Q: What does SG4 give for Cl₄Sc₄Se₃Te (Fmm2, no. 42) (remark: doubtful: it includes the strain energy of another functional's geometry)?
A: The mixing enthalpy with respect to Pmmn ScSeCl and Pmmn ScTeCl is 9.597 meV per atom.